Computed values

Crystal & Space group & System & Theory & Total (electronic + ionic) dielectric constant \\
\hline
MgO$_4$SiZn & No. 74 & - & DFT (PBEsol) & 10.8 \\
GaOPSSe$_2$ & No. 1 & - & DFT (PBEsol) & 8.9 \\
ordered In$_{0.75}$Ga$_{0.25}$Te$_{0.25}$S$_{0.75}$ & No. 6 & +1.5% (001) biaxial strain, out-of-plane dimension fixed & r2SCAN meta-GGA & 15.3 \\
Ba$_4$HIN$_2$ & No. 166 & +2.25% [0001] uniaxial strain, lateral dimensions fixed & r2SCAN meta-GGA & 60.7 \\
SrZnSi2N4 & I-4 & - & DFT (PBEsol) & 15.2 \\
MgH4O2Br2 & C2/m & - & r2SCAN meta-GGA & 5.0 \\
ordered Mg$_{0.5}$Cd$_{0.25}$Zn$_{0.25}$S & No. 8 & - & r2SCAN meta-GGA & 7.5 \\
zinc indium titanium oxide (ZnIn$_2$TiO$_6$) & No. 146 & -4.5% [0001] uniaxial strain, lateral dimensions fixed & DFT (PBEsol) & 19.5 \\